First-principles data

NbTa2Mo5 in I4/mmm by rev-vdW-DF2 (remark: doubtful: it includes the strain energy of another functional's geometry) => ΔEf -0.15 eV atom⁻¹
monoclinic NbPb2YO6 in C2/m, #12 by GGA-PBEsol => ΔEf -2.35 eV atom⁻¹
monoclinic BiSb3Te6 in Cm, #8 by PET-OMAD-S+D3(BJ) (machine-learned potential) => ΔEf -0.13 eV atom⁻¹
tetragonal Ni2Fe4TiHf5 in I4/mmm, #139 by r²SCAN => ΔEf -0.19 eV atom⁻¹
Ca4ZnSe5 in I-4m2 by r²SCAN => ΔEf -1.74 eV atom⁻¹
hexagonal BeNaAs in P-6m2, #187 by r²SCAN => ΔEf -0.52 eV atom⁻¹
tetragonal HgMgLi2Sb2 in P-4m2, #115 by PET-OMAD-S (machine-learned potential) => ΔEf -0.42 eV atom⁻¹
trigonal YLiSTe in P3m1, #156 by HSE => ΔEf -1.79 eV atom⁻¹
Sr2TiGaN in P4/mmm by optPBE-vdW => ΔEf -0.61 eV atom⁻¹
trigonal W2ScCsO8 in P-3m1, #164 by HSE => ΔEf -2.57 eV atom⁻¹
LaAg2GaS4 in I-4 by r2SCAN+D3(BJ)-ATM => ΔEf -1.05 eV atom⁻¹
CsZnP in P63/mmc by TM => ΔEf -0.38 eV atom⁻¹